First-principles data

## otherwise H-terminated Si(001)-2×1, band of the Si-Ge stretch of GeH3 bonded to Si (mixed with the motion of the slab's own bonds; one mode per cell) at the reacting site after the step Ge2H6(g) → GeH3* + GeH3* (at the two atoms of one dimer (bare Si and bare Ge)), 2.4 nm² cell
GGA-PBEsol results
remark: not checked against measurements; the product may have lower forms; less sure, as it couples to atoms that were held; rough, from few k-points
infrared intensity (per cell, summed over both in-plane directions): 2.2 km/mol

## β-Si3N4(0001) with surface densities of 6.0 nm⁻² for NH2 and 6.0 nm⁻² for NH, band of the bend of NH bonded to two Si (the highest in wavenumber of 3 such; one mode per cell) at the reacting site after the step N-H* + Si(nPr)Cl3 → N-Si(nPr)Cl2* + HCl, 1.5 nm² cell
r2SCAN+rVV10 results
remark: not checked against measurements; the product may have lower forms
infrared intensity (per cell, field normal to the surface): 92 km/mol

## α-cristobalite SiO2(101) with 4.9 single silanols per nm², band of the bend of OH bonded to Hf and Si (the lower in wavenumber of 2 such; one mode per cell) at the reacting site before the step Hf-O-H* + SiH(NMe2)3 → Hf-O-SiH(NMe2)2* + HNMe2 (earlier: HfCl4 binds at O-H and loses Cl as HCl, then H2O replaces the grafted group's Cl with OH, releasing HCl (three times)), 1.6 nm² cell
GGA-PBEsol results
remark: not checked against measurements; less sure, as it couples to atoms that were held; rough, from few k-points
infrared intensity (per cell, summed over both in-plane directions): 110 km/mol

## clean (111) surface of rhodium, band of the up-and-down vibration of H bonded to three Rh (one mode per cell) at the reacting site before the step F* + H* → HF (earlier: HF dissociates at a bond to H), 1.0 nm² cell
r2SCAN+rVV10 results
remark: not checked against measurements
infrared intensity (per cell, field normal to the surface): 0.4 km/mol

## bare Si0.5Ge0.5(001)-2×1, band of the rock of GeH3 bonded to Si (mixed with the motion of the slab's own bonds; 2 modes per cell) at the reacting site after the step GeH4(g) → GeH3* + H* (at the two atoms of one dimer (bare Si and bare Si)), 2.5 nm² cell
r2SCAN+rVV10 results
remark: not checked against measurements; the product may have lower forms
infrared intensity (per cell, field normal to the surface): 1.2 km/mol

## bare Ge(001)-2×1, band of the symmetric Si-Cl stretch of Cl bonded to Si (one mode per cell) at the reacting site after the step SiH2Cl2(g) → SiHCl2* + H* (at the two atoms of one dimer (bare Ge and bare Ge)), 2.6 nm² cell
GGA-PBEsol results
remark: not checked against measurements; the product may have lower forms; rough, from few k-points
infrared intensity (per cell, summed over both in-plane directions): 1.0 km/mol

## OH-covered monoclinic HfO2(-111) (2.3 terminal OH nm⁻², 2.3 bridging OH nm⁻²), band of the antisymmetric C-H stretch of CH3 bonded to S (2 modes per cell) at the reacting site after the step OH* + MeSO3H → O3SMe* + H2O, 1.3 nm² cell
GGA-PBEsol results
remark: not checked against measurements; the product may have lower forms; rough, from few k-points
infrared intensity (per cell, summed over both in-plane directions): 1.4 km/mol

## clean (111) surface of iridium, band of the Ir-H stretch of IrH bonded to 9 Ir and Si (one mode per cell) at the reacting site before the step SiH2Cl* → SiH2* + Cl* (earlier: SiH2Cl2 dissociates at its bond to Cl), 1.0 nm² cell
rev-vdW-DF2 results
remark: not checked against measurements; one H had left the Si atom beforehand, which the equation doesn't show
infrared intensity (per cell, field normal to the surface): 0.2 km/mol

## bare α-Al2O3(0001), band of the torsion of CH3 bonded to Si (mixed with the motion of the slab's own bonds; the higher in wavenumber of 2 such; one mode per cell) at the reacting site after the step SiMe3Cl → SiMe3* + Cl*, 1.4 nm² cell
GGA-PBEsol results
remark: not checked against measurements; other bonds also changed, which the equation doesn't show; the product may have lower forms; less sure, as it couples to atoms that were held; rough, from few k-points
infrared intensity (per cell, summed over both in-plane directions): 42 km/mol

## bare GaN(10-10) surface, band of the Ga-Cl stretch of Cl bonded to Ga (one mode per cell) at the reacting site after the step HfCl4 → HfCl3* + Cl*, 1.0 nm² cell
r2SCAN+rVV10 results
remark: not checked against measurements; the product may have lower forms; less sure, as it couples to atoms that were held
infrared intensity (per cell, field normal to the surface): 1.5 km/mol

## (2×1)-O on Mo(110), 0.5 ML, threefold hollow adsorption, band of the antisymmetric Mo-N stretch of NH2 bonded to two Mo (one mode per cell) at the reacting site after the step NH3 → NH2* + H* (NH3 dissociates at a bond to H), 1.1 nm² cell
rev-vdW-DF2 results
remark: not checked against measurements; the product may have lower forms
infrared intensity (per cell, field normal to the surface): 0.0 km/mol

## NH2/H-terminated AlN(10-10) (one NH2 on each surface Al, one H on each surface N), band of the bend of NH bonded to Al and Hf (mixed with the rock of NH2 bonded to Al; the lower in wavenumber of 2 such; one mode per cell) at the reacting site after the step N-H* + Hf(NMe2)4 → N-Hf(NMe2)3* + HNMe2, 0.9 nm² cell
GGA-PBEsol results
remark: not checked against measurements; the product may have lower forms
infrared intensity (per cell, field normal to the surface): 1.9 km/mol

## clean (0001) surface of ruthenium, band of the antisymmetric deformation of CH3 bonded to Si (the lower in wavenumber of 2 such; one mode per cell) at the reacting site after the step SiMe3* → SiMe2* + Me* (earlier: SiMe3(NMe2) dissociates at its bond to NMe2), 1.0 nm² cell
GGA-PBEsol results
remark: not checked against measurements; the product may have lower forms
infrared intensity (per cell, field normal to the surface): 0.4 km/mol

## bare Co(0001), band of the Mo-Cl stretch of Cl bonded to two Co and Mo (one mode per cell) at the reacting site after the step MoCl5 → MoCl4* + Cl*, 0.8 nm² cell
rev-vdW-DF2 results
remark: not checked against measurements; the product may have lower forms
infrared intensity (per cell, field normal to the surface): 0.0 km/mol

## InGaZnO4 (amorphous, surface OH: 6.9 nm⁻²), band of the symmetric C-H stretch of CH2 bonded to C and Zn (one mode per cell) at the reacting site before the step O-H* + O-ZnEt* → (O)2Zn* + C2H6 (earlier: ZnEt2 binds at O-H and loses Et as C2H6), 1.2 nm² cell
GGA-PBEsol results
remark: not checked against measurements; one small patch, and a learned potential made the glass; rough, from few k-points
infrared intensity (per cell, summed over both in-plane directions): 6.1 km/mol

## bare InAs(110), band of the In-Cl stretch of Cl bonded to In (one mode per cell) at the reacting site after the step MoO2Cl2 → MoO2Cl* + Cl*, 1.6 nm² cell
GGA-PBEsol results
remark: not checked against measurements; the product may have lower forms
infrared intensity (per cell, field normal to the surface): 5.5 km/mol

## (2×1)-O on W(110), 0.5 ML, threefold hollow adsorption, band of the skeletal bend at N bonded to two C and two W (mixed with the rock of CH3 bonded to N; symmetric W-N stretch of N bonded to two C and two W; the higher in wavenumber of 2 such; one mode per cell) at the reacting site after the step SiMe3(NMe2) → SiMe3* + NMe2*, 1.1 nm² cell
r2SCAN+rVV10 results
remark: not checked against measurements; the product may have lower forms
infrared intensity (per cell, field normal to the surface): 0.2 km/mol